Computed values

one F atom on free-standing graphene with a single C vacancy whose 3 rim atoms are replaced by N, at the transition state for passing through / r2SCAN+rVV10 / out-of-plane distance from the sheet's midplane: 0.24 angstrom / Bader net charge Q_F: -0.31 e / local magnetic moment of F (PAW sphere): 0.00 Bohr magnetons / shortest distance between the guest F and the N atoms of the sheet: 1.33 angstrom / maximum displacement d_max of any atom in the sheet: 0.86 angstrom / energy cost of deforming the sheet: 2.02 eV
one In atom on free-standing pristine monolayer 1H-MoS2, at 4% biaxial tension, where it lands / r2SCAN+rVV10 (remark: this method missed its lab check) / out-of-plane distance from the centre plane of the sheet: 3.65 angstrom
one strontium atom on an unsupported 1H-MoTe2 monolayer with a pair of tellurium vacancies stacked directly above one another in the two faces, TS for passing through the sheet / r2SCAN+rVV10 / out-of-plane distance from the centre plane of the sheet: 2.04 angstrom / Bader effective charge of Sr, positive for electron loss: 1.41 e / Hirshfeld moment on Sr: 0.00 Bohr magnetons / net spin moment: 0.0 Bohr magnetons / nearest-neighbor Sr–Mo distance: 3.26 angstrom / nearest-neighbor Sr–Te distance: 3.33 angstrom
Pb adatom on a free-standing 1T-HfSe2 monolayer with a nearest-neighbour Se divacancy across the layer, one vacancy in the top and one in the bottom face, TS for passing through the sheet / r2SCAN+rVV10 / out-of-plane distance from the centre plane of the sheet: 0.00 angstrom / Bader effective charge of Pb, positive for electron loss: -0.58 e / nearest-neighbor Pb–Hf distance: 2.70 angstrom / ΔE_def(sheet): 1.20 eV